DFT results

compound, theory, electron barrier from the first layer into the second [eV], hole barrier from the first layer into the second [eV], computed first layer's gap [eV], computed second layer's gap [eV]
Al₀.₈₇₅Ga₀.₁₂₅As/AlAs₀.₉₃₇₅P₀.₀₆₂₅ heterojunction (substrate: GaAs(110)), HSE06 + spin-orbit coupling, -0.0880, 0.113, 1.96, 1.99